Se1 Sn2 Te2, point defect Br(Se) in a sheet, 1/7 substitution by DFT-HSE06 -> WF 4.9 eV
Mo1 V2, (110) thin film, around 11 Å in thickness by DFT-PBEsol -> WF 4.8 eV
Bi2 Mg6 Rh1 (P6̄2m), (101̄0) face, thickness t = 14.0 Å by DFT-PBEsol -> WF 3.7 eV
ScPd2Pb (Fm-3m), (110) surface, 4.7 Å film by DFT (LDA) -> WF 4.2 eV
Mg6Y2Zr (P6/mmm), (11-20) surface, 8.9 Å film by DFT-r2SCAN -> WF 3.8 eV
Al1 Pt1 Ta1 (F4̄3m), (1 1 0) face, thickness t = 6.4 Å by WC -> WF 4.1 eV
In1 Ir1 Nb1 (P6̄2m), (101̄0) face, thickness t = 20.0 Å by MS1 -> WF 4.4 eV
anti-rutile Ti₂N, (0 0 1) face, thickness t = 7.5 Å by DFT-PBEsol -> WF 3.2 eV
Ni3 Sr2 (Immm), (1 0 0) face, thickness t = 8.4 Å by BLYP -> WF 1.4 eV
Al1 Cu5 Pt6 (Cmmm), (0 1 0) face, thickness t = 5.9 Å by DFT-PBEsol -> WF 5.3 eV
TiNb2N3 (P-6m2), (11-20) surface, 7.3 Å film by DFT-r2SCAN -> WF 4.1 eV
Se4 Te2 Zr3, point defect V(Se)× (site 2 of 2) in a sheet, cell size N_atoms = 27 by DFT (LDA) -> WF 5.0 eV
Nb1 Pd1 Ti1 Zn1 (P4mm), (1 1 0) face, thickness t = 7.9 Å by HISS+SOC -> WF 4.1 eV
La2Rh3Ge (P63/mmc), (10-10) surface, 9.7 Å film by DFT-HSE06 -> WF 2.8 eV
Fe1 Rh1 S4 (P2₁/c), (0 1 0) face, thickness t = 8.2 Å by DFT-HSE06 -> WF 4.7 eV
Al1 Ca2 Zn3 (P6₃/mmc), (101̄0) face, thickness t = 9.6 Å by DFT-PBEsol -> WF 2.9 eV